First-principles data

RPBE//r²SCAN+rVV10 predicts that the reaction Mo(MeCp)(CO)2(NO) → Mo(MeCp)(CO)2* + NO* (Mo(MeCp)(CO)2(NO) = dicarbonyl(methylcyclopentadienyl)(nitrosyl)molybdenum) on bare Mo(110) (1.12 nm² cell) (remark: not checked against measurements) has a ΔE$_{rxn}$ (separated reactants → adsorbed products, surface annealed) of -2.29 eV.
rev-vdW-DF2//r²SCAN+rVV10 gives the reaction RuO4 → RuO3* + O* at a full inhibitor layer of aniline (bound by aniline → C6H6N* + ½ H2; 1.9 per nm²) on bare ruthenium(0001) (1.57 nm² surface unit cell) (remark: not checked against measurements) an energy change of reaction from isolated reactants to adsorbed products of -5.26 eV.